Q: What does PET-OMat-S (machine-learned potential) give for Mg₃Zn₃Y₄Mn₂ [I4/mmm]?
A: The volume is 22 Å³/atom.

Task: estimate the r2SCAN result for Y₄Hg₃Zn [P4/mmm] (under 8 GPa).
Answer: lowest zone-center optical phonon frequency (negative if imaginary) 49.06 cm⁻¹

Task: estimate the HSE06 result for Zn₄GaSn [Pmmm].
Answer: density of states N(E) averaged over approximately EF ± 0.2 eV 0.277 states/eV per atom

Task: estimate the r2SCAN result for Cd2HgZnSe3S [Pmm2] (-2.4% biaxial strain in the (001) plane) (remark: without LO-TO splitting).
Answer: highest Γ-point phonon frequency 273 cm⁻¹